First-principles data

aqueous oxidation of the Si-H bond of Si-H on the dimer of a nine-atom cage cut from Si(100) and capped with H (a cluster model of silicon) by peracetic acid, 3 further explicit waters, etchant at 1 mol/L, one-step oxidation by r2SCAN-D4/SMD//B3LYP-D4 (remark: this method missed its lab check) → relative Gibbs energy of the TS referenced to separated reactants (Si-O forms, H-O forms, Si-H breaks, O-O breaks, H transfers, 25 °C) 86.0 kJ/mol
layered hexagonal (held flat) ZnO with Li on 8.33% of the cation sites and Al on 8.33% of the cation sites, stress-free, one quasi-random Zn40Li4Al4O48 cell by r2SCAN meta-GGA (remark: the same calculation in HSE06 missed its lab check) → theoretical energy gap (counting any defect levels) 1.5 eV
cubic yttrium sesquioxide [Ia-3, cubic], Bi_{Y} center, charge +1, spin 1/2, on the Y site with 6 O at a mean 2.28 Å, about S6 symmetry, nucleus: Y with 6 O at 2.24 to 2.33 Å, 4.03 Å from the atom with the most spin, mean of 6 alike by r2SCAN on HSE06 geometries (remark: this charge is never the stable one; the isotropic part lacks core polarization) → ⁸⁹Y isotropic hyperfine coupling constant -1.21 MHz, ⁸⁹Y uniaxial hyperfine constant (A∥ − a_iso)/2 -0.37 MHz
the reaction Mo(CH2CHCH2)Cp(CO)2* + O* → Mo(cyclo[CCHCHCHCH])(CH2CHCH2)(CO)2* + OH* on Mo(111) by harmonic transition-state theory on r2SCAN+rVV10//rev-vdW-DF2 (remark: the same calculation in rev-vdW-DF2 missed its lab check on barriers) → log10 of the forward rate constant in s⁻¹ at 200 °C, per site at unit coverages 6.3, log10 of the forward rate constant in s⁻¹ at 300 °C, per site at unit coverages 7.5, log10 of the forward rate constant in s⁻¹ at 400 °C, per site at unit coverages 8.3, common logarithm of the rate constant of the back reaction in s⁻¹ per site, at 300 °C and unit coverages 10.9
zinc-blende InP [F-43m], Cl migration by the interstitial mechanism, path: the lowest for long-range travel, charge -1 by r2SCAN meta-GGA (remark: this method missed its lab check) → lowest principal value of the migration dipole tensor, P_saddle − ⟨P_ground⟩ with the ground state averaged over its orientations (positive when it dilates the lattice) -2.6 eV, intermediate principal component of the activation elastic dipole, saddle point minus orientation-averaged ground state (positive if it expands the crystal) -0.6 eV, max. principal value of the migration dipole tensor, transition state minus orientational average of the ground state (> 0 for expansion) 7.2 eV
near-interface V_Ga at Al2O3/In0.5Ga0.5As(110), 1.0 Å into the In0.5Ga0.5As from interface 1, the upper (110) face of In0.5Ga0.5As against Al2O3, at a site bonded to 3 As + 1 O by TASK (remark: one site in one model; the defect moves or rebonds away from this site; includes a wider rearrangement of the stack; not converged with the cell's size; the same calculation in HSE06 missed its lab check) → Hubbard U of the defect level, U_eff, with q = +2 as the middle charge state 0.19 eV, Hubbard U of the defect level, U_eff, with q = +1 as the middle charge state 0.80 eV, Hubbard U of the defect level, U_eff, with q = 0 as the middle charge state -0.57 eV
hydroxylated (010) surface of β-Ga2O3 with OH densities of 5.8 nm⁻² (terminal) and 5.8 nm⁻² (bridging), surface O atom (bonded to H and Ga, and to Ga of the adsorbate; 0.3 Å below the adsorbate-free surface's top heavy atom) beside the adsorbed product of the step O-GaMe2* + N2O → O-GaMe(OMe)* + N2 (earlier: GaMe3 binds at O-H and loses Me as CH4), coverage 0.73 per nm² by r2SCAN on r2SCAN+rVV10 geometries (remark: the product may have lower forms) → ground-state Bader charge of O -1.34 e, Q_Bader of O (final state, incl. core-hole charge) -0.82 e
α-SnO [P4/nmm], F on O's site next to a vacancy of Sn, charge -1 by r2SCAN meta-GGA → Bader effective charge of an individual Sn atom at a distance of 3.9 Å from the defect center 1.32 e, Bader effective charge of an individual Sn atom at a distance of 4.0 Å from the defect center 1.31 e, mean Bader charge per atom for 2 Sn atoms lying 4.7 Å from the defect center 1.31 e, mean Bader charge per atom for 2 O atoms lying 5.2 Å from the defect center -1.32 e
reaction Sc(Me-amd)3* → Sc(CH3NC(CH3)NCH2)(Me-amd)2* + H* on Al/Sc-terminated Al3Sc(111) precovered with 2.5 CH3CH(CH2)CH3 per nm², 2.03 nm² cell, Me-amd: N,N'-dimethylacetamidinate by RPBE//rev-vdW-DF2 → apparent activation barrier, referenced to the gas-phase reactant 3.59 eV, ΔΔE_TS (covered − clean, each vs. gas phase) 2.18 eV
amorphous In-Ga-Zn oxide (In:Ga:Zn = 1:1:2), Ga atom (bonded to 4 O; 3.57 Å from the defect) at an O vacancy with one H 3.1 Å away (charge -1; as H on metal; the missing O was bonded to 2 Ga and 1 Zn; the metals nearest to the vacant site are In at 1.8 Å, Zn at 2.1 Å, Ga at 2.7 Å, In at 3.0 Å and Ga at 3.1 Å) by HSE06 on r2SCAN geometries (remark: such values missed their lab check; a learned potential made the glass; it may ionize in a larger cell; metals trap two of the electrons, and in HSE06 such forms are almost never as stable as charge +1) → nuclear quadrupole coupling constant C_Q of ⁷¹Ga 21.9 MHz
bulk nickel [Fm-3m], etch reaction Ni(s) + 4 PF3(g) → Ni(PF3)4(g) by RPBE//r2SCAN+rVV10 (remark: only r2SCAN+rVV10 has a lab check's verdict) → ΔE_overall per atom removed -1.39 eV
amorphous gallium-zinc oxide (2:1 Ga:Zn), O atom (bonded to 2 Ga and 1 Zn; 2.19 Å from the defect) at interstitial H (charge -1; as a hydroxyl; nearest metals Ga at 2.4 Å, Zn at 2.5 Å, Ga at 2.7 Å, Zn at 2.8 Å and Ga at 2.9 Å) by r2SCAN meta-GGA (remark: not checked against measurements; a learned potential made the glass; metals trap two of the electrons; includes a lasting rearrangement of the glass; without the cell's charged background, about 0.2 eV higher per unit of positive charge; with the core hole its sign may differ) → ΔEB(O 1s, initial state) with respect to the pristine-film O average 0.23 eV, ΔEB(O 1s, initial state) with respect to the same site in the defect-free cell 0.16 eV
single C atom adsorbed on V(110) by GGA-PBEsol → d(ad–V), shortest, most stable site 1.91 Å, zad − z_top(clean) at the lowest-energy site 0.35 Å, net atomic charge from Bader analysis at the most stable site -1.58 e, absolute Hirshfeld spin moment of the adatom at its most stable site 0.00 Bohr magnetons
Ga vacancy near the interface of coherently strained Al0.25Ga0.75N on GaN(0001), 3.5 Å into the Al0.25Ga0.75N from interface 2, the N face, (000-1), of GaN against Al0.25Ga0.75N, at a site bonded to 4 N by HSE06 hybrid DFT (remark: one site in one model; a metastable level; a broken-symmetry spin state; this method missed its lab check) → thermodynamic charge transition level ε(+1/0) referenced to the GaN valence band maximum 0.62 eV, (+1/0) charge transition level below the CBM of GaN 2.59 eV, thermodynamic charge transition level ε(+1/0) referenced to the Al0.25Ga0.75N valence band maximum 0.87 eV, (+1/0) charge transition level below the CBM of Al0.25Ga0.75N 2.85 eV
pristine (110) facet of Ta, ordered monolayer of the amine C8H19N (R-NH2 → RNH2*, R = octyl), 5.21 molecules per nm², 2 per cell by r2SCAN+rVV10 on rev-vdW-DF2 geometries (remark: this kind of calculation missed its lab check; such changes were mostly too negative) → work-function modification Δϕ due to the coating -3.25 eV
monoclinic ZrO2 [P21/c], Sr on Zr's site next to Ta on Zr's site, charge -2, spin 1/2, about C1 symmetry, nucleus: Ta with 7 O at 1.95 to 2.27 Å, part of the defect and with the most spin by r2SCAN on HSE06 geometries (remark: transition-metal guests' couplings missed their lab check; the orbital term is left out, and may be large; the isotropic part lacks core polarization; in a test radical the isotropic part was over 25% off the all-electron value) → ¹⁸¹Ta anisotropic hyperfine parameter b (A∥ = a + 2b) -52.4 MHz